According to MACE-MPA-0 (machine-learned potential), Sn substituting for Ta in TaNbC2 [P3m1] (1 in 9) has a substitution energy of 3.54 eV.
At the DFT-PBEsol level, the point defect Ge(Sb) in cesium mercury antimonide (CsHgSb) [P63/mmc, no. 194] (1 in 8) shows a substitution energy of 1.04 eV.
According to MACE-MPA-0 (machine-learned potential), the point defect Nb(Sn) in anatase-type SnO2 [I41/amd, no. 141] (1 in 10) has a substitution energy of -2.65 eV.
At the DFT-PBEsol level, W substituting for Ti in TiNbC2 [R-3m] (1 in 7) shows a substitution energy of 1.79 eV.